Computed values

When FeB-type LaCu is calculated with r2SCAN meta-GGA, the stiffness matrix element C44 is 14.6 GPa, the stiffness matrix element C55 is 6.2 GPa and the stiffness matrix element C66 is 19.3 GPa.
We ran r2SCAN meta-GGA on intermetallic Au2CuAl in Cm and found that its N(E_F) including spin-orbit coupling is 0.25 per eV per atom.
When BaCdPoO in P63mc is calculated with r²SCAN+rVV10, the electron density-of-states effective mass is 0.15 m0, the N_c at 300 K is 1.4e+18 cm^-3, the energy separation between the two lowest conduction bands is 0.67 eV, the hole effective mass m_h* is 0.70 m0, the hole density-of-states effective mass is 1.6 m0 and the effective density of states for holes at T = 300 K is 4.9e+19 cm^-3.
When intermetallic WCrRhIr in Pmmm is calculated with r2SCAN meta-GGA, the N(E_F) including spin-orbit coupling is 0.47 per eV per atom and the cohesion energy calculated with SO coupling is 5.85 eV atom⁻¹.